Calculated properties

Within r²SCAN, the (21-31) surface of MoLa6O12 (R-3) (terminated by O over O and 2 O) is found to have an energy of occupied surface states above the valence band maximum of 0.28 eV and a directionally averaged tensile surface stress of 1.3 N/m.
Within r²SCAN+rVV10, the (010) surface of Cd(H2PO3)2·H2O (P-1) (terminated by H over O) is found to have an energy of occupied surface states above the valence band maximum of 0.16 eV and a directionally averaged tensile surface stress of 0.4 N/m.
The (110) surface of RhZnF5 (C2/c) (terminated by Zn over F) was studied in r²SCAN, where its energy of occupied surface states above the valence band maximum equals 0.46 eV and its directionally averaged tensile surface stress equals -0.6 N/m.
The (001) surface of GaYO3 (C2/c) (terminated by O over O and O) was studied in r²SCAN, where its energy of occupied surface states above the valence band maximum equals 0.26 eV, its energy of the lowest unoccupied surface state below the CBM equals 0.19 eV and its directionally averaged tensile surface stress equals 2.6 N/m.
The (100) surface of Ta2O5 (tantala) (Pbam) (terminated by O over Ta) was studied in r²SCAN, where its energy of occupied surface states above the valence band maximum equals 0.12 eV and its directionally averaged tensile surface stress equals -1.1 N/m.
Within r²SCAN+rVV10, the (101) surface of laurionite-type barium hydroxide iodide (terminated by I over H) is found to have an energy of occupied surface states above the valence band maximum of 0.53 eV and a directionally averaged tensile surface stress of 0.3 N/m.
The (121) surface of TmVO3 (Pnma) (ending in 2 O over 2 O and O) was studied in r²SCAN+U (remark: 4f levels left out), where its energy of occupied surface states above the valence band maximum equals 0.15 eV and its directionally averaged tensile surface stress equals 1.4 N/m.
The (112) surface of FePO4 (Cmcm) (ending in O over O, O and PO) was studied in r²SCAN+U, where its energy of occupied surface states above the valence band maximum equals 0.15 eV and its directionally averaged tensile surface stress equals 0.1 N/m.
The (100) surface of SnCrGeO6 (P4_2nm) (terminated by 2 O over O) was studied in r²SCAN+U, where its energy of occupied surface states above the valence band maximum equals 0.31 eV and its directionally averaged tensile surface stress equals 1.6 N/m.
Within r²SCAN+rVV10, the (10-1) surface of AlCs3Te3 (P2_1/c) (terminated by Te over Cs, Cs, Cs and Al) is found to have an energy of occupied surface states above the valence band maximum of 0.23 eV and a directionally averaged tensile surface stress of 0.0 N/m.
The (012) surface of AgCs2Cl3 (Pnma) (terminated by Cs over AgCl2, Cs and Cl) was studied in r²SCAN+rVV10, where its energy of occupied surface states above the valence band maximum equals 0.11 eV and its directionally averaged tensile surface stress equals 0.1 N/m.
Within r²SCAN, the (110) surface of Sr3Hf2O7 (Ccce) (ending in O (out of SrO2) over SrO (out of SrO2) and HfO) is found to have an energy of occupied surface states above the valence band maximum of 0.35 eV, an energy of the lowest unoccupied surface state below the CBM of 0.63 eV and a directionally averaged tensile surface stress of 0.3 N/m.
Within r²SCAN+U, the (01-12) surface of SnMnF6 (R-3) (terminated by F over 2 F) is found to have an energy of occupied surface states above the valence band maximum of 0.15 eV and a directionally averaged tensile surface stress of 0.2 N/m.
Within r²SCAN+rVV10, the (011) surface of C8H12Cu2O8P2 (P21/c) (ending in half a plane of H over 3 H) is found to have an energy of occupied surface states above the valence band maximum of 0.15 eV, an energy of the lowest unoccupied surface state below the CBM of 0.83 eV and a directionally averaged tensile surface stress of 0.2 N/m.
Within r²SCAN, the (01-12) surface of alpha-quartz-type gallium orthoarsenate (terminated by O over O) is found to have an energy of occupied surface states above the valence band maximum of 0.41 eV and a directionally averaged tensile surface stress of -0.4 N/m.
The (011) surface of Pb6O10BN (Pmmn) (terminated by O over O) was studied in r²SCAN+rVV10, where its energy of occupied surface states above the valence band maximum equals 0.19 eV and its directionally averaged tensile surface stress equals -0.1 N/m.
Within r²SCAN, the (1-13) surface of MnCu6La4S10 (P-1) (terminated by a half-occupied layer of S over a half-occupied layer of S and La) is found to have an energy of occupied surface states above the valence band maximum of 0.30 eV and a directionally averaged tensile surface stress of 0.5 N/m.
The (10-2) surface of baylissite (K2Mg(CO3)2·4H2O) (terminated by H over K) was studied in r²SCAN+rVV10, where its energy of occupied surface states above the valence band maximum equals 0.38 eV and its directionally averaged tensile surface stress equals -0.1 N/m.
The (01-12) surface of delafossite AgLuO2 (terminated by O over LuAg) was studied in r²SCAN, where its energy of occupied surface states above the valence band maximum equals 0.18 eV and its directionally averaged tensile surface stress equals 0.1 N/m.
The (010) surface of LiSm2OsO6 (P21/c) (ending in O over O) was studied in r²SCAN (remark: 4f levels left out), where its energy of occupied surface states above the valence band maximum equals 0.50 eV and its directionally averaged tensile surface stress equals 0.1 N/m.
The (120) surface of GeF2 (germanium difluoride) (Pnma) (terminated by F over Ge) was studied in r²SCAN+rVV10, where its energy of occupied surface states above the valence band maximum equals 0.21 eV and its directionally averaged tensile surface stress equals 0.0 N/m.
Within r²SCAN, the (100) surface of Sr2SiO3Cl2 (I4/m) (ending in half a plane of Sr4O4Cl2 over Si) is found to have an energy of occupied surface states above the valence band maximum of 0.19 eV, an energy of the lowest unoccupied surface state below the CBM of 0.82 eV and a directionally averaged tensile surface stress of -0.3 N/m.
The (101) surface of Mg2OS (Pmmn) (terminated by S over MgO) was studied in r²SCAN, where its energy of occupied surface states above the valence band maximum equals 0.11 eV, its energy of the lowest unoccupied surface state below the CBM equals 0.66 eV and its directionally averaged tensile surface stress equals 0.9 N/m.
Within r²SCAN+U, the (11-20) surface of SrNiO3 (strontium nickelate) (P6_3mc) (terminated by O over SrNiO) is found to have an energy of occupied surface states above the valence band maximum of 0.55 eV and a directionally averaged tensile surface stress of -1.1 N/m.
The (100) surface of MnCaF6 (Fm-3m) (terminated by F over CaMnF4) was studied in r²SCAN+U, where its energy of occupied surface states above the valence band maximum equals 0.41 eV and its directionally averaged tensile surface stress equals 0.6 N/m.
Within r²SCAN, the (100) surface of Cr2Bi6O15 (Ccc2) (terminated by a half-occupied layer of O over O and O) is found to have an energy of occupied surface states above the valence band maximum of 0.50 eV and a directionally averaged tensile surface stress of 0.4 N/m.
The (110) surface of ZnB2O4 (zinc metaborate) (C2/c) (terminated by O over B) was studied in r²SCAN, where its energy of occupied surface states above the valence band maximum equals 0.11 eV, its energy of the lowest unoccupied surface state below the CBM equals 0.16 eV and its directionally averaged tensile surface stress equals -0.8 N/m.
The (010) surface of mcbirneyite (copper(II) orthovanadate) (terminated by O (out of VO2) over VO (out of VO2) and CuO) was studied in r²SCAN, where its energy of occupied surface states above the valence band maximum equals 0.15 eV, its energy of the lowest unoccupied surface state below the CBM equals 0.20 eV and its directionally averaged tensile surface stress equals 0.7 N/m.
Within r²SCAN, the (01-15) surface of 3R-RhCuO2 (terminated by a half-occupied layer of RhO2 over Cu) is found to have an energy of occupied surface states above the valence band maximum of 0.59 eV, an energy of the lowest unoccupied surface state below the CBM of 0.29 eV and a directionally averaged tensile surface stress of 0.8 N/m.
The (011) surface of C12H8Ca2O6 (P2_1/c) (terminated by O (out of HO) over H, H (out of HO) and O) was studied in r²SCAN+rVV10, where its energy of occupied surface states above the valence band maximum equals 0.15 eV and its directionally averaged tensile surface stress equals -0.1 N/m.
The (311) surface of HgNd2O4 (C2/m) (terminated by 0.5 O (out of NdO) over a half-occupied layer of Hg, O, NdO0.5 (out of NdO) and NdO) was studied in r²SCAN (remark: 4f levels left out), where its energy of occupied surface states above the valence band maximum equals 0.40 eV and its directionally averaged tensile surface stress equals 0.8 N/m.
The (110) surface of MgS (magnesium sulphide) (F-43m) (terminated by MgS over MgS) was studied in r²SCAN, where its energy of occupied surface states above the valence band maximum equals 0.23 eV and its directionally averaged tensile surface stress equals 0.0 N/m.